Simulation summary

* NbMoSeTe3 (space group P3m1), Sb substituting for Nb, 1 in 4: OFR2 density of states within about 0.4 eV of the Fermi level 0.355 states/eV per atom, net spin moment of the cell 0.002 μB, largest spin moment on one atom 0.001 μB
* YPdTl (space group P31m): DFT-r2SCAN density of states within about 0.4 eV of the Fermi level 0.588 states/eV per atom
* Mo4AsP3 (space group Pm): optPBE-vdW density of states within about 0.4 eV of the Fermi level 0.644 states/eV per atom, energy of mixing from MoAs and MoP in the Pnma structure 9.055 meV/atom
* Ta2TiPt2Se10 (space group P1): r2SCAN+rVV10 density of states within about 0.4 eV of the Fermi level 0.315 states/eV per atom
* Sr2CuO3 (space group Immm), Ag substituting for Sr, 1 in 10: DFT-PBEsol density of states within about 0.4 eV of the Fermi level 0.106 states/eV per atom
* ScZr2As (space group Cmcm): DFT-HSE06 density of states within about 0.4 eV of the Fermi level 0.626 states/eV per atom
* MgTiPd14 (space group P4/mmm): DFT-PBEsol density of states within about 0.4 eV of the Fermi level 1.065 states/eV per atom
* Ti8GaC4 (space group C2/m), Mn on the Ti site (site 2 of 2), on 1 of 16 sublattice sites: DFT-HSE06 density of states within about 0.4 eV of the Fermi level 0.408 states/eV per atom
* ZrNbAlC (space group P-6m2), neutral C vacancy, 32-atom cell: DFT-r2SCAN density of states within about 0.4 eV of the Fermi level 0.461 states/eV per atom
* beta-CoAl, Ta on the Co site, on 1 of 16 sublattice sites: r2SCAN+rVV10 (remark: doubtful) density of states within about 0.4 eV of the Fermi level 0.393 states/eV per atom, spin polarisation near the Fermi level 43.57 %, net spin moment of the cell 5.871 μB, largest spin moment on one atom 0.837 μB
* Ti2Al (space group I4/mmm): DFT-HSE06 density of states within about 0.4 eV of the Fermi level 0.462 states/eV per atom
* L1₂-ordered Pt3Ag: DFT-PBEsol density of states within about 0.4 eV of the Fermi level 0.888 states/eV per atom
* bct In, substitutional vanadium impurity, on 1 of 32 sublattice sites: HISS density of states within about 0.4 eV of the Fermi level 0.386 states/eV per atom, spin polarisation near the Fermi level 2.28 %, net spin moment of the cell 3.571 μB, largest spin moment on one atom 3.333 μB
* CaPd2P2 (space group P2/m), Ta substituting for Ca, 1 in 6: DFT-PBEsol density of states within about 0.4 eV of the Fermi level 0.402 states/eV per atom
* Sn4Si4C5Ge3 (space group P1), Al on the Si site (site 2 of 4), on 1 of 8 sublattice sites: DFT (LDA) density of states within about 0.4 eV of the Fermi level 0.090 states/eV per atom
* Zr6IrTe2 (space group P31m), neutral Te vacancy, 27-atom cell: DFT-HSE06 density of states within about 0.4 eV of the Fermi level 0.637 states/eV per atom